Computed values

Q: What does r2SCAN give for Fe6Al5Ge (P2/m, no. 10)?
A: The net magnetization is 0.00 Bohr magnetons per atom.

Q: What does r2SCAN give for CrNi3Pd4 (C2/m, no. 12)?
A: The net magnetization is 0.41 Bohr magnetons per atom.